Calculated properties

zinc telluride ZnTe; GGA-PBEsol; calculated smallest direct gap: 1.269 eV; vs experiment: band gap 2.2 eV (sphalerite)
Zn2GaAl3O8 (space group Cm), +1.5% biaxial strain in the (001) plane; GGA-PBE; calculated band gap: 2.05 eV
rock-salt BaSe; GW (G0W0@PBE); calculated band gap: 3.18 eV; vs experiment: band gap 3.7 eV
tetragonal zinc germanide Zn<sub>3</sub>Ge (space group I4/mmm, #139); AM05; volume: 15.0 Å³/atom
Sb2S3 (space group C2/m), at 2 GPa; PBE+D3(BJ); lattice constant a: 13.79 Å; lattice constant b: 3.772 Å; lattice constant c: 8.543 Å; density: 5.093 g/cm³; mean distance to the nearest neighbour: 2.520 Å; mean distance from the S site to its first shell of neighbours: 2.707 Å; vs experiment: Sb2S3 (Pnma) at ambient pressure: density 4.64 g/cm³ (288 to 298 K)
TiTaSi4 (space group F222), -0.8% uniaxial strain along [100]; GGA-PBE; lattice constant a: 4.779 Å; lattice constant b: 8.345 Å; lattice constant c: 8.635 Å; density: 6.580 g/cm³; mean distance to the nearest neighbour: 2.546 Å; shortest distance from Ta to its first shell of neighbours: 2.594 Å
orthorhombic niobium molybdenum oxide NbMoO<sub>5</sub> (space group Amm2, #38), uniaxial strain ∥ [001]: -1.5%; GGA-PBEsol; net magnetic moment: 0.08 μB/atom
tetragonal Fe (space group I4/mmm, #139), under biaxial strain of -1.5% in the (001) plane; MACE-MPA-0 (machine-learned potential) (remark: doubtful); energy relative to the unstrained cell: 2.143 meV/atom; mean in-plane stress, positive in tension: -2.578 GPa